Computed values

Formula	Symmetry	Method	Remark	ΔEf [eV atom⁻¹]	measured
Mg2Co2Ir2O9	P-3c1	PBE+U	-	-1.70	-
Sn2ZrTiO6	P4mm	GGA-PBE	-	-2.38	-
zinc-blende NbN	-	GGA-PBE	-	-0.74	NbN (phase not stated): formation enthalpy -235.1 kJ/mol (298 K)
B2 CoSi	-	WC	-	-0.46	CoSi (P213): formation enthalpy -100 kJ/mol, or -0.52 eV/atom (298 K)
TaNiSi2	Pmn21	PET-OMat-S (machine-learned potential)	-	-0.33	-
orthorhombic Br1 Cl1 Cs1 I1 Pb1	Pmmm, No. 47	PET-MAD-S 1.6 (machine-learned potential)	-	-1.56	-
rhombohedral Co7 Mo3 Nb2 W1	R3m, No. 160	GGA-PBE	doubtful	-0.08	-
orthorhombic ordered NbS1.5Te0.5	Pmn2_1, No. 31	PBE+D3(BJ)	-	-0.99	-
Ga5P3Sb2	R3m	PET-OMat-S (machine-learned potential)	-	-0.23	-
LuTaO4	I-4m2	GGA-PBEsol	-	-3.34	-
trigonal ordered Cd1.5Mg0.5CuO3	P31m, No. 157	r²SCAN	-	-1.14	-
NbWCAs	Pmma	GGA-PBE	doubtful: it includes the strain energy of another functional's geometry	-0.03	-
orthorhombic Os1 P2 V2	Pnnm, No. 58	GGA-PBE	-	-0.40	-
monoclinic ordered Hf1.5Zr1.5N2	C2/m, No. 12	GGA-PBEsol	doubtful: it includes the strain energy of another functional's geometry	-1.77	-
hexagonal Ge1 Ni1	P6_3/mmc, No. 194	DFT-LDA	-	-0.28	-
rhombohedral Ag3 Al4 Ni1	R3, No. 146	GGA-PBEsol	-	-0.17	-
hexagonal Sc1 Zn3	P6_3/mmc, No. 194	SevenNet-0 (machine-learned potential)	-	-0.31	-
trigonal Hf1 N3 Zr2	P-3m1, No. 164	GGA-PBEsol	-	-1.98	-
tetragonal Ga1 La2 O6 Ti1	P4/mmm, No. 123	GGA-PBE	doubtful: it includes the strain energy of another functional's geometry	-2.83	-
monoclinic Al6 As1 P3 Sb2	Pm, No. 6	GGA-PBE	doubtful: it includes the strain energy of another functional's geometry	-0.40	-
Cu2InAlO4	C2/m	vdW-DF-cx	doubtful: it includes the strain energy of another functional's geometry	-1.63	-
monoclinic ordered NiPtGe0.5Si1.5	Pm, No. 6	GGA-PBEsol	doubtful: it includes the strain energy of another functional's geometry	-0.59	-
hexagonal Fe1 Ta1 Te4	P-6m2, No. 187	rev-vdW-DF2	-	-0.18	-
cubic Ga6 La1	Pm-3m, No. 221	r²SCAN	-	0.18	-